Simulation summary

Task: estimate the r2SCAN+rVV10 result for BaP15 [P-1].
Answer: Ba root mean square displacement (1D RMSD) at 298 K 0.121 Å and P root mean square displacement (1D RMSD) at 298 K 0.120 Å

Q: What does DFT (r2SCAN) give for rock-salt CaO [Fm-3m]?
A: The thermal expansion contribution to the band gap temperature coefficient at room temperature is 0.01 meV/K, the ΔEg from zero-point lattice expansion is 2 meV and the ΔEg(300 K) from thermal expansion (incl. zero-point) is 3 meV.